According to r²SCAN, amorphous SiO2/HfO2 with an oxide layer of 75% Dy and 25% Lu (remark: a learned potential made the glass) has a change in threshold voltage of -0.380 V, a thickness increment Δt of 2.49 Å and a formation energy E_f per cation (crystalline oxide reference) of -0.058 eV.